Compound  Space group  Case  Functional  Remark  Energy of substitution [eV]
AgHg₂AlTe₄  I4̄2m, #121  Pb_Ag defect, 1/4 substitution  LAK  doubtful: it includes the strain energy of another functional's geometry  0.37